{"compound": "Mg3Ga2S6", "space_group": "R-3m", "method": "DFT-r2SCAN", "ΔHf [eV atom⁻¹]": -1.29}
{"compound": "Na5P3O10·6H2O", "space_group": "P-1", "method": "r²SCAN+rVV10", "lowest zone-centre optical mode frequency [cm^-1]": 46, "highest zone-centre phonon wavenumber with the longitudinal-optical (LO) correction [cm^-1]": 3812, "static dielectric constant perpendicular to the layers": 4.30}
{"compound": "Sr2La2O5", "space_group": "Cmce", "method": "DFT-r2SCAN", "phononic thermal conductivity κph parallel to the crystallographic a axis at 300 K from the BTE at the r2SCAN level [W/(m·K)]": 2.28, "BTE-calculated b-direction phonon thermal conductivity κph at 300 K in r2SCAN [W/(m·K)]": 1.88, "phonon thermal conductivity along the c axis at 300 K from r2SCAN Boltzmann transport calculations [W/(m·K)]": 2.30, "mean free path above which phonons carry half of the heat at 300 K (Boltzmann transport, r²SCAN) [nm]": 10.1, "r2SCAN-BTE orientationally averaged lattice thermal conductivity at 300 K in the isotopically pure limit [W/(m·K)]": 2.15, "4ph scattering rate Γ_4ph normalised by the total rate for heat-carrying modes at 300 K (BTE with r2SCAN force constants) [%]": 10.7}
{"compound": "AsTeSe3", "space_group": "P21/m", "method": "r²SCAN+rVV10", "density ρ [g cm⁻³]": 5.38, "energy above the convex hull of competing phases [meV per atom]": 128, "atomisation energy per atom [eV atom⁻¹]": 2.68, "electronic density of states at the Fermi level N(EF) [per eV per atom]": 0.28}